Calculated properties

At the OFR2 level, W2N (Pnnm) (fixed Nb2N cell) shows a density of states within about 0.2 eV of the Fermi energy of 0.565 states/eV per atom.
At the vdW-DF level, HfNb2TiC4 (P2/m) shows a density of states within about 0.2 eV of the Fermi energy of 0.341 states/eV per atom.
At the TASK level, Y2LuAlO (P4/mmm) (at 15 gigapascals) shows a density of states within about 0.2 eV of the Fermi energy of 0.462 states/eV per atom.
At the r²SCAN level, TiTa4 (R-3m) ((0001) biaxial strain, ε = -1.2%) shows a density of states within about 0.2 eV of the Fermi energy of 1.481 states/eV per atom, a strain energy per atom of 4.586 meV/atom and an average in-plane normal stress (+ tensile, − compressive) of -3.426 GPa.
At the HSE03+SOC level, VCuAl (I4mm) shows a density of states within about 0.2 eV of the Fermi energy of 0.422 states/eV per atom and a mean magnitude of the group velocity on the Fermi surface of 4.209 10⁵ m/s.
According to GGA-PBEsol, Zn2Al7 (P-31m) (remark: doubtful) has a density of states within about 0.2 eV of the Fermi energy of 0.355 states/eV per atom.
According to DFT-LDA, Mo2BP (P6_3/mmc) (fixed Ta2BP cell) has a density of states within about 0.2 eV of the Fermi energy of 0.674 states/eV per atom.
At the mBEEF level, MoRh3Ga2 (P4/mmm) shows a density of states within about 0.2 eV of the Fermi energy of 0.446 states/eV per atom.
According to HSE, CrNi2 (Immm) (fixed MoNi2 cell) has a density of states within about 0.2 eV of the Fermi energy of 0.577 states/eV per atom and a mean magnitude of the group velocity on the Fermi surface of 4.584 10⁵ m/s.
At the WC level, TiTa2Ru (I4/mmm) shows a density of states within about 0.2 eV of the Fermi energy of 0.687 states/eV per atom.
According to HSE12s, YCdCu (I4mm) has a density of states within about 0.2 eV of the Fermi energy of 0.533 states/eV per atom and a mean magnitude of the group velocity on the Fermi surface of 5.933 10⁵ m/s.
According to HSE, Y3C (R-3m) has a density of states within about 0.2 eV of the Fermi energy of 0.842 states/eV per atom and a mean magnitude of the group velocity on the Fermi surface of 2.197 10⁵ m/s.